clean TiN(100) surface, reaction MoF6 → MoF5* + F* at a full inhibitor layer of acetic acid (bound by AcOH → C2H3O2* + ½ H2; 5.6 per nm²), surface cell area 1.78 nm², p = 10 Pa
functional: transition-state theory on rev-vdW-DF2//r2SCAN+rVV10
remark: not checked against measurements; each molecule is taken to wait as the bound ion; from a constrained structure, not a true saddle; other bonds change too; the inhibitors move aside, over an unknown barrier; the top may be a constrained point on the way into the layer; with estimated vibrations
base-10 logarithm of the reverse rate coefficient in s⁻¹ at 400 °C: 1.0

amorphous SiO$_2$ with 4.1 OH per 100 Å² of surface, reaction O-[C10H23Si]* + HfCp(NMe2)3 → O-Hf(C5H5)(NMe2)2* + [C10H23Si]NMe2 (HfCp(NMe2)3 = (cyclopentadienyl)tris(dimethylamido)hafnium) at a full inhibitor layer of (dimethylamino)dimethyl(octyl)silane (bound by SiMe2(nOct)(NMe2) + H* → SiC10H23* + C2H7N; 2.8 per nm²), surface cell area 1.45 nm², p = 10 Pa
functional: transition-state theory on optB88-vdW//r2SCAN+rVV10
remark: not checked against measurements; a higher saddle may lie on the way; a spectator ligand has slipped on or left its metal; an unconfirmed saddle; one patch of a glass that a learned potential made; the slab has a lower form; with estimated vibrations
base-10 logarithm of the reverse rate coefficient in s⁻¹ at 250 °C: 8.7

wurtzite CoO(0001) with 5.7 bridging OH per nm² (a model of cobalt's native oxide), reaction C4H9O3P* + H* → C4H10 + O3P* at a full inhibitor layer of butylphosphonic acid (bound by BuPO3H2 → PC4H10O3* + H*; 2.8 per nm²), 1.40 nm² cell
functional: transition-state theory on r2SCAN+rVV10
remark: this method missed its lab check on layers' densities and losses; a product that is written as adsorbed lies loose; other bonds change too
base-10 logarithm of the reverse rate coefficient in s⁻¹ at 250 °C: 3.6
−k$_B$ d ln k$_{des}$/d(1/T) of the gaseous product at 250 °C: 0.36 eV
log10 of the prefactor of desorption of the gaseous product in s⁻¹ at 250 °C: 16.1
common logarithm of k$_{des}$ in s⁻¹ for the volatile product at 250 °C: 12.6

bare Cu(111), reaction [C5H7O2]* + AlMe2(OiPr) → Me* + [C5H7O2]AlMe(OiPr)* (AlMe2(OiPr) = isopropoxodimethylaluminium) at a full inhibitor layer of acetylacetone (enol) (bound by Hacac → C5H7O2* + ½ H2; 2.7 per nm²), 1.48 nm² cell, gas at 10 Pa
functional: transition-state theory on r2SCAN+rVV10
remark: not checked against measurements; a product has no bond to the surface, and might desorb; from a constrained structure, not a true saddle; with estimated vibrations
base-10 logarithm of the reverse rate coefficient in s⁻¹ at 250 °C: 0.4

amorphous HfO$_2$ with 6.7 OH per 100 Å² of surface, reaction O-H* + Hf(OtBu)4 → O-Hf(OtBu)3* + tBuOH (Hf(OtBu)4 = tetrakis(tert-butoxo)hafnium) at a full inhibitor layer of (dimethylamino)trimethylsilane (bound by SiMe3(NMe2) + H* → SiC3H9* + C2H7N; 2.5 per nm²), surface cell area 1.19 nm², p = 10 Pa
functional: transition-state theory on HSE06-D3(BJ)//r2SCAN+rVV10
remark: not checked against measurements; a surface atom is drawn up, over an unknown barrier; an unconfirmed saddle; one patch of a glass that a learned potential made; the top may be a constrained point on the way into the layer; with estimated vibrations
base-10 logarithm of the reverse rate coefficient in s⁻¹ at 250 °C: 11.0
log10 of the reactive sticking coefficient at 250 °C: -15.7

bare tungsten(110), reaction ZrCp(NMe2)3 → C11H22N3Zr* + H* (by C-H scission; ZrCp(NMe2)3 = (cyclopentadienyl)tris(dimethylamido)zirconium) at a full inhibitor layer of (dimethylamino)trimethylsilane (bound by SiMe3(NMe2) → SiC5H14N* + ½ H2; 2.0 per nm²), surface cell area 1.48 nm², p = 10 Pa
functional: transition-state theory on rev-vdW-DF2//r2SCAN+rVV10
remark: not checked against measurements; a product has no bond to the surface, and might desorb; with estimated vibrations
base-10 logarithm of the reverse rate coefficient in s⁻¹ at 250 °C: 6.6

amorphous Al2O3 with 7.2 OH per nm², reaction O-H* + MoO2(acac)2 → O-MoO2(acac)* + Hacac (MoO2(acac)2 = bis(acetylacetonato)dioxomolybdenum) at a full inhibitor layer of (dimethylamino)trimethylsilane (bound by SiMe3(NMe2) + H* → SiC3H9* + C2H7N; 2.7 per nm²), less one molecule per cell,, 1.11 nm² cell, gas at 10 Pa
functional: transition-state theory on rev-vdW-DF2//r2SCAN+rVV10
remark: not checked against measurements; one patch of a glass that a learned potential made; the slab has a lower form; with estimated vibrations
base-10 logarithm of the reverse rate coefficient in s⁻¹ at 250 °C: 1.1
−k$_B$ d ln k$_{des}$/d(1/T) of the gaseous product at 250 °C: 0.63 eV
common logarithm of k$_{des}$ in s⁻¹ for the volatile product at 250 °C: 11.9
log10 of the reactive sticking coefficient at 250 °C: -4.7

OH/H-terminated Si(100)-(2×1) (one of each per dimer, all OH on the same side of the dimer row), reaction O-H* + MoCl5 → O-MoCl4* + HCl, surface cell area 1.18 nm², p = 10 Pa
functional: transition-state theory on optB88-vdW//r2SCAN+rVV10
remark: r2SCAN+rVV10 missed its lab check on sticking probabilities; a lower, reacted state exists; other bonds change too
base-10 logarithm of the reverse rate coefficient in s⁻¹ at 250 °C: 11.4
log10 of the reactive sticking coefficient at 250 °C: 0.0

amorphous InGaZnO$_4$ with 6.9 OH per 100 Å² of surface, reaction MoF6 → MoF5* + F* (with one of the surface's O pulled off it and onto the Mo), surface cell area 1.16 nm², p = 10 Pa
functional: transition-state theory on HSE06-D3(BJ)//r2SCAN+rVV10
remark: r2SCAN+rVV10 missed its lab check on sticking probabilities; a lower, reacted state exists; an approximate top, which may be no true saddle; one patch of a glass that a learned potential made; other bonds change too; the saddle covers only part of the step; the saddle may be that of another motion; the slab has a lower form; with estimated vibrations
base-10 logarithm of the reverse rate coefficient in s⁻¹ at 250 °C: 10.4

bare ruthenium(0001), reaction TiBr4 → TiBr4* (between the inhibitors) at a full inhibitor layer of (dimethylamino)trimethylsilane (bound by SiMe3(NMe2) → SiC5H14N* + ½ H2; 1.9 per nm²), surface cell area 1.57 nm², p = 10 Pa
functional: transition-state theory on rev-vdW-DF2//r2SCAN+rVV10
remark: not checked against measurements; from a constrained structure, not a true saddle; other bonds change too; the inhibitors move aside, over an unknown barrier; the top may be a constrained point on the way into the layer; with estimated vibrations
base-10 logarithm of the reverse rate coefficient in s⁻¹ at 400 °C: 0.7

non-crystalline Si$_3$N$_4$ with 4.3 surface NH$_2$ and 4.3 surface NH per square nanometer, reaction N-H* + Ru(EtCp)(dmpd) → N-Ru(dmpd)* + EtCpH (Ru(EtCp)(dmpd) = (2,4-dimethylpentadienyl)(ethylcyclopentadienyl)ruthenium) at a full inhibitor layer of acetic acid (bound by AcOH + NH2* → C2H3O2* + NH3; 4.3 per nm²), less one molecule per cell,, surface cell area 1.16 nm², p = 10 Pa
functional: transition-state theory on rev-vdW-DF2//r2SCAN+rVV10
remark: not checked against measurements; a spectator ligand has slipped on or left its metal; its edge-sharing tetrahedra may be unusually reactive; one patch of a glass that a learned potential made; the slab has a lower form; with estimated vibrations
base-10 logarithm of the reverse rate coefficient in s⁻¹ at 250 °C: 9.3

bare cobalt(0001), reaction C2H3O2* → C2H3O* + O* at a full inhibitor layer of acetic acid (bound by AcOH → C2H3O2* + ½ H2; 6.8 per nm²), 1.47 nm² of surface per supercell
functional: transition-state theory on r2SCAN+rVV10
remark: this method missed its lab check on layers' densities and losses; other bonds change too; the products may lie far above their lowest places; with estimated vibrations
base-10 logarithm of the reverse rate coefficient in s⁻¹ at 250 °C: 11.4

disordered RuO2 layer on Ru(0001), with 3.8 OH per nm² (a model of ruthenium's native oxide), reaction O-H* + Mo(NtBu)2(NMe2)2 → O-Mo(NtBu)2(NMe2)* + HNMe2 (Mo(NtBu)2(NMe2)2 = bis(tert-butylimido)bis(dimethylamido)molybdenum), 1.57 nm² cell, gas at 10 Pa
functional: transition-state theory on rev-vdW-DF2//r2SCAN+rVV10
remark: this method missed its lab check on sticking probabilities; a lower path may exist; its electronic state is in doubt; one patch of a glass that a learned potential made
base-10 logarithm of the reverse rate coefficient in s⁻¹ at 250 °C: 10.5
log10 of the reactive sticking coefficient at 250 °C: 0.0

bare Mo(110), reaction MoF6 → MoF4* + F* + F* at a full inhibitor layer of butanal (bound by butanal → C4H7O* + ½ H2; 5.9 per nm²), 1.54 nm² cell, gas at 10 Pa
functional: transition-state theory on optB88-vdW//r2SCAN+rVV10
remark: not checked against measurements; each molecule is taken to wait as the bound ion; from a constrained structure, not a true saddle; the inhibitors move aside, over an unknown barrier; the top may be a constrained point on the way into the layer; with estimated vibrations
base-10 logarithm of the reverse rate coefficient in s⁻¹ at 400 °C: -9.4
log10 of the reactive sticking coefficient at 400 °C: -7.4